amorphous InGaZnO4 (cooled at 270 K/ps), O atom (bonded to 1 In, 1 Ga and 1 Zn at 1.86 to 2.08 Å), defect-free, quenched sample 7 by r²SCAN (remark: such values missed their lab check; a learned potential made the glass) -> oxygen-17 quadrupolar coupling C_Q 5.17 MHz, EFG tensor asymmetry 0.44